Calculated properties

* FeCa2O3Br (P4/nmm): PBEsol+DMFT (remark: not the ground state) largest lasting moment of a d shell in the paramagnet 4.612 μB, largest instantaneous moment of a d shell 4.647 μB
* W3VSe7Te (P3m1): r2SCAN+D3(BJ) density of states within about 0.4 eV of the Fermi level 0.088 states/eV per atom, spin polarisation near the Fermi level -33.40 %, largest spin moment on one atom 1.024 μB
* magnesium bismuth nitride (Mg4Bi2N) (I4/mmm): PBEsol+D3(BJ) (remark: doubtful: it includes the strain energy of another functional's geometry) formation energy -0.5 eV per atom
* V7Ni intermetallic (I4/mmm): MEAM (force field) lowest optical phonon at the zone centre (negative if imaginary) 146.9 cm⁻¹
* ScAgZn6 intermetallic (Amm2): SG4 density of states within about 0.4 eV of the Fermi level 0.409 states/eV per atom
* ordered GaSb0.5P0.5 (Pmc21): evGW0@r2SCAN computed smallest direct gap 1.028 eV
* C7H12Cl6N6O6 (C2), 2 GPa: HSE06+D3(BJ) (remark: without LO-TO splitting) highest zone-center phonon frequency 3820 cm⁻¹
* Ag2MgSnS4 (I-42m): PET-OMat-S (machine-learned potential) bulk modulus 51 GPa